First-principles data

SnHgAg2STe3 (Cm, No. 8), at 2 GPa by CAM-B3LYP+SOC → calculated direct band gap 2.608 eV
AgTl3As2Se2 (P-4m2) by PBEsol → K0 47 GPa
ordered Mg0.25Cd0.75S (P-4m2, No. 115) by PET-MAD-S 1.6 (machine-learned potential) → atomic volume 24.7 Å3/atom
Al5P4Sb (R3m), -0.5% biaxial strain in the (0001) plane by PET-OMAD-S (machine-learned potential) → atomic volume 21.8 Å3/atom
H4MgCdO4 (P1, No. 1) by HSE06 → calculated E_gap 4.43 eV
SnTi2 (P63/mmc, No. 194), at 4 GPa by vdW-DF3-opt2 (remark: doubtful: the average over energy may be far from the value at the Fermi level itself, and can even change the other way) → average DOS within approximately ±0.2 eV of the Fermi level 0.581 states/eV per atom
TaLaO4 (P4/nbm, No. 125) by HSE06 → calculated direct band gap 6.038 eV
SrLi2Na2P2 (R-3m, No. 166) by LDA → reciprocal of the direction-averaged inverse hole effective mass 0.414 m₀
IrRu2W (Cmcm, No. 63) by optB88-vdW (remark: doubtful: it includes the strain energy of another functional's geometry) → enthalpy of formation -0.23 eV per atom
InAg2Lu (Fm-3m, No. 225) by r²SCAN-L → calculated E_gap 0.00 eV
AlAcK2Se4 (P2/m, No. 10) by MACE-MPA-0 (machine-learned potential) → K0 34 GPa
AlScCs2Te4 (C2, No. 5), +2% biaxial strain in the (001) plane by HSE06 → calculated direct band gap 2.926 eV
AlB2N3 (P63mc, No. 186), at 8 GPa by HSE06+BSE → EB of the lowest-lying direct exciton 0.395 eV, E_opt (first bright exciton) 6.262 eV, n_BSE(589 nm) 2.175
Al4CuRu3 (Pmmm, No. 47) by HSE06 (remark: doubtful: it includes the strain energy of another functional's geometry) → enthalpy of formation -0.81 eV per atom
InAlAsSb (Pmm2), +1.2% uniaxial strain along [010] by HISS+SOC → calculated direct band gap 1.076 eV, E_strained − E_unstrained 1.136 meV atom⁻¹, longitudinal stress in uniaxial tension (+) or compression (−) 1.070 GPa
ordered Sn0.125Si0.875 (P-4m2, No. 115) by HSE12s → calculated E_gap 0.79 eV